DFT results

CaF$_2$ [Fm$\bar{3}$m], V$_{Ca}$-mediated In$_{Ca}$ diffusion, path: the lowest for long-range travel, charge -1 by DFT (PBEsol) (remark: not checked against measurements) => ΔP$_{min}$, lowest principal value of the transition-state elastic dipole tensor less the orientational average of the ground-state one (P > 0 for expansion) 4.2 eV, intermediate principal value of the saddle-point elastic dipole tensor relative to the orientation-averaged ground state (positive = expansive) 11.6 eV, largest principal value of the saddle-point elastic dipole tensor relative to the orientationally averaged ground-state dipole tensor (positive for lattice expansion) 14.1 eV
reaction Pt(CH3)2(CO)2* → Pt(CH3)2(CO)* + CO* on Si-terminated PtSi(011) (axes b < a < c) precovered with 2.5 H per nm², 1.58 nm² cell by optB88-vdW//rev-vdW-DF2 (remark: the same calculation in rev-vdW-DF2 missed its lab check on clean surfaces' barriers; it may split as it lands; only an estimate, as no saddle converged) => energy barrier for the surface reaction from the adsorbed initial state 0.49 eV
3C-SiC [F-43m], interstitial Si, 3C polytype, charge +3, spin 1/2, about C3v symmetry, nucleus: C with 4 Si at 1.87 to 1.89 Å, 5.65 Å from the atom with the most spin, mean of 4 alike by PBEsol on HSE06 geometries (remark: the cell is far too small for this state) => isotropic HFCC for ¹³C 17.7 MHz, ¹³C anisotropic hyperfine parameter b (A∥ = a + 2b) 0.03 MHz, site spin magnetisation (Voronoi-cell integration) 0.003 electrons
TiN/o-Hf$_{0.5}$Zr$_{0.5}$O$_2$/TiN stack in short circuit ((001)-oriented Pca2_1 film, Ti-terminated (111) electrodes), 8 cation planes thick, ordered alloy, rock-salt TiN strained to fit the film, abrupt single-domain model, polarization counted from cubic fluorite, with 1/2 N added for each outermost cation at its top interface, polarized away from the top interface by LDA on r2SCAN+rVV10 geometries (remark: the same calculation in HSE06 missed its lab check; the film became distorted at an interface) => electron Schottky barrier height with polarization pointing toward the interface 0.27 eV
β-Si$_3$N$_4$, Pt$_{i}$ defect, neutral, 1e20 defects/cm³, averaged over directions by PBEsol (partly with r2SCAN force constants) + T-matrix and Boltzmann transport (remark: the same calculation in r2SCAN missed its lab check; may not be converged in the phonon mesh; the change in the bonds probably reaches beyond the atoms calculated; this method makes the pure crystal's conductivity far too high) => lattice thermal conductivity at 300 K with a boundary scattering length of 20 nm 18.9 W/m-K, lattice thermal conductivity at 300 K with a boundary scattering length of 100 nm 39.8 W/m-K, lattice thermal conductivity at 300 K with a boundary scattering length of 1000 nm 65.4 W/m-K
gas-phase protonolysis TS for AlH(CH$_3$)Cl + HCl → AlHCl$_2$ + CH$_4$, singlet path by ωB97X-D3(BJ) => r_Al–C (breaking bond) 2.02 Å, Mayer bond order of the breaking Al–C bond 0.84, r_H–Cl (breaking bond) 1.43 Å, Mayer bond order of the breaking H–Cl bond 0.62, incipient Al–Cl bond distance 2.41 Å, Mayer bond order of the forming Al-Cl bond 0.52
gas-phase silylation Ni(dmap)2 + Si2H6 → Ni(SiH3)(dmap) + SiH3OCH(CH2N(CH3)2)(CH3), dmap: 1-dimethylamino-2-propoxide by r2SCAN-D4//ωB97X-D3(BJ) (remark: not checked against measurements) => molar reaction enthalpy Δ$_r$H at T = 298 K 64.5 kJ/mol
the reaction WO2* → WO* + O* on Si-terminated tetragonal WSi2(112) precovered with 12.1 O per nm², 1.24 nm² cell by harmonic transition-state theory on RPBE//rev-vdW-DF2 (remark: the surface itself rearranges; the layer rearranges into a higher form than its reference, and a lower one may exist; an adsorbed state may be short-lived; may include a further rebuilding of the surface; no saddle, and the path may rise further) => log10 of the forward rate constant in s⁻¹ at 200 °C -9.8, log10 of the forward rate constant in s⁻¹ at 300 °C -5.9, log10 of the forward rate constant in s⁻¹ at 400 °C -3.2
decomposition of SiI$_4$* into SiI$_3$* and I* over the Mo/Si-terminated (110) facet of MoSi$_2$ in its tetragonal phase by RPBE//rev-vdW-DF2 (remark: not checked against measurements) => reaction energy with each species adsorbed separately -0.85 eV
Mo(C6H6) adsorbed on Mo(110) precovered with 11.4 O per nm², 1.75 nm² cell by RPBE//rev-vdW-DF2 (remark: the same calculation in rev-vdW-DF2 missed its lab check on clean surfaces; the layer rearranges into a higher form than its reference, and a lower one may exist; an adsorbate's ring lies on the surface, and has nearly left its metal; the layer has a lower arrangement that the search missed; the clean surface was searched harder than the layer; the clean surface's cell may differ in width; it binds differently on the clean surface) => shift in adsorption energy vs. the clean surface (positive if weaker) 0.87 eV
polar orthorhombic (Pca21) ZrO2 with Ce on 12.5% of the cation sites, (001) film at -2% biaxial strain, one quasi-random Zr28Ce4O64 cell, uniform polarization reversal with oxygen crossing the cation planes, through Pbcm by HSE06 on r2SCAN+rVV10 geometries => computed bandgap energy (at the transition state) 3.92 eV
pristine (111) facet of Ag, ordered monolayer of the carboxylic acid C13H23F3O2 (R-COOH → RCOO* + ½ H2, R = 12,12,12-trifluorododecyl), 3.47 molecules per nm², 1 per cell by rev-vdW-DF2 (remark: this kind of calculation missed its lab check; such tilts were far too large) => tilt angle of the tails relative to the surface normal 51 degrees
16-formula-unit rock-salt MgO supercell with 1 Nb_Mg and 3 Li_Mg, lowest arrangement found, stress-free, space group Fmm2, pseudocubic axes a ≤ b ≤ c by r2SCAN+rVV10 (remark: not checked against measurements; includes local shifts around the defects) => site-averaged Mg polar displacement δ$_a$ 0.000 Å, average b-axis polar displacement of magnesium atoms 0.006 Å, average Mg polar off-centering along c 0.006 Å, ionic polarisation using formal charges 1.2 μC/cm2
β-Ga$_2$O$_3$, (S$_{O}$–V$_{O}$) defect complex, in its lowest form at each charge by hybrid DFT (HSE06) (remark: the pair may not be bound; its two charges lie on unlike sites or axes; not checked against measurements) => (4+/2+) level relative to the valence band maximum 1.12 eV, shift per unit pressure of the (+4/+2) defect level measured from the valence band edge, E$_T$ − E$_V$ -1 meV/GPa, shift per unit pressure of the (+4/+2) trap depth measured from the conduction band edge, E$_C$ − E$_T$ 47 meV/GPa
bare anatase TiO2(101), reaction MoO2Cl2 → MoO2Cl* + Cl* (dissociative adsorption), 1.16 nm² cell by rev-vdW-DF2//r2SCAN+rVV10 (remark: r2SCAN+rVV10 missed its lab check on barriers; a lower path may exist) => activation energy from the adsorbed state 0.18 eV, overall activation energy, largest rise from any state to a later one 0.18 eV
Ge4Se3S [P-1], O on S's site, an ordered alloy by hybrid DFT (HSE06) => sole stable charge state 0.00 e